PBEsol on HSE06 geometries predicts that the point defect Si(Zr) in monoclinic ZrO₂ (charge +1, spin 1/2, about C1 symmetry, nucleus: Zr with 7 O at 2.08 to 2.19 Å, 2.08 Å from the atom with the most spin) has an e²qQ/h (⁹¹Zr) of -37.3 MHz and a net spin within the atom's Voronoi cell of -0.017 electrons. r2SCAN on HSE06 geometries gives the point defect Fe(Hf) in ordered Hf₀.₅Zr₀.₅O₂ (space group No. 7) (polar orthorhombic phase, Hf and Zr in alternate (001) planes, charge -1, spin 5/2, about C1 symmetry, nucleus: Zr with 7 O at 2.02 to 2.29 Å, 3.59 Å from the atom with the most spin) (remark: not checked against measurements; the sign means little, as η is near 1) an e²qQ/h (⁹¹Zr) of 21.1 MHz.